Simulation summary

1. gas-phase reaction SeH(CF3) → SeH + CF3: a collision-limit estimate on ωB97M(2)//PBE0-D3(BJ) (remark: not checked against measurements) upper bound on log10(k∞/s⁻¹) at 200 °C -12.5, upper bound on log10(k∞/s⁻¹) at 300 °C -7.3, upper bound on log10(k∞/s⁻¹) at 400 °C -3.7
2. gas-phase reaction Mg(dmamp)2 → Mg(dmamp) + dmamp, dmamp: 1-dimethylamino-2-methyl-2-propoxo: a collision-limit estimate on r²SCAN-D4//PBE0-D3(BJ) (remark: not checked against measurements) upper bound on log10(k∞/s⁻¹) at 200 °C -27.1, upper bound on log10(k∞/s⁻¹) at 300 °C -18.5, upper bound on log10(k∞/s⁻¹) at 400 °C -12.5